First-principles data

Q: What does PET-OMat-S (machine-learned potential) give for Fe5Co3Pd2 in P4/mmm?
A: The E_f is 0.0 eV atom⁻¹.

Task: estimate the DFT-LDA result for B3NSb2 in P3m1 (remark: doubtful: it includes the strain energy of another functional's geometry).
Answer: E_f 0.7 eV atom⁻¹

Q: What does PET-OMat-S (machine-learned potential) give for trigonal InGa2As3 in P3m1, #156?
A: The E_f is -0.3 eV atom⁻¹.

Task: estimate the PET-OMat-S (machine-learned potential) result for a two-dimensional (2D) nanosheet of SnSSe.
Answer: E_f -0.4 eV atom⁻¹

Q: What does DFT-LDA give for monoclinic AlBAs2 in Cm, #8?
A: The E_f is 0.1 eV atom⁻¹.

Q: What does DFT (PBEsol) give for CdSrF2I2 in R-3m?
A: The E_f is -2.2 eV atom⁻¹.

Q: What does PET-OMat-S (machine-learned potential) give for monoclinic In3TlSb2Bi2 in Cm, #8?
A: The E_f is 0.0 eV atom⁻¹.

Task: estimate the SevenNet-l3i5 (machine-learned potential) result for tetragonal PdCoGeSi in P4mm, #99 (remark: doubtful: it relaxed to a cell whose proportions differ from the given one's by over 8%).
Answer: E_f -0.2 eV atom⁻¹

Q: What does DFT (PBE) give for trigonal MgZnO2 in P3m1, #156?
A: The E_f is -2.1 eV atom⁻¹.

Task: estimate the rSCAN result for tetragonal TaSbO5 in I4mm, #107 (remark: doubtful: it includes the strain energy of another functional's geometry).
Answer: E_f -2.1 eV atom⁻¹

Task: estimate the PBEsol+D3 result for orthorhombic Ga3AlP2Sb2 in Amm2, #38.
Answer: E_f -0.2 eV atom⁻¹

Task: estimate the PET-OMAD-S (machine-learned potential) result for Ta6AlGeC4 in P-6m2.
Answer: E_f -0.6 eV atom⁻¹